DFT results

Q: What does r²SCAN+rVV10 give for the band of the bend of OH bonded to Si (the 2nd highest in wavenumber of 4 such; one mode per cell) at the reacting site after the step O-H* + Si(nPr)(OMe)3 → O-Si(nPr)(OMe)2* + MeOH on α-cristobalite SiO2(101) with 4.9 single silanols per nm² (1.6 nm² cell) (remark: such values missed their lab check in r2SCAN+rVV10; the product may have lower forms)?
A: The harmonic vibrational wavenumber ν̃ is 1003 1/cm and the harmonic vibrational frequency upon H-to-D isotopic substitution is 774 1/cm.